Computed values

crystal, space group, system, functional, remark, result
alpha-quartz SiO2, P3221, "F on O's site next to a vacancy of O, net spin 0 μB at charge +3 and 1 μB at charge +2, in a metastable form at charge +2", r2SCAN, one charge is never the lowest (negative U); the pair isn't bound at some charges; an unsure charge correction; such values missed their lab check, "lattice relaxation energy in charge state +3, starting from the relaxed structure of charge state +2 2.15 eV"
β-Si3N4, -, "Mg_Si–Hf_Si center, μ_tot(q = -1) = 1 μB, μ_tot(q = -2) = 0 μB", DD-r2SCAN, such values missed their lab check, "lattice relaxation energy in charge state -1, starting from the relaxed structure of charge state -2 0.85 eV; S (q = -1, from the q = -2 geometry) 14; energy of the effective phonon mode at charge -1, 1D configuration coordinate for the -1/-2 transition 50 meV; lattice relaxation energy in charge state -2, starting from the relaxed structure of charge state -1 0.93 eV; S (q = -2, from the q = -1 geometry) 15; energy of the effective phonon mode at charge -2, 1D configuration coordinate for the -1/-2 transition 55 meV"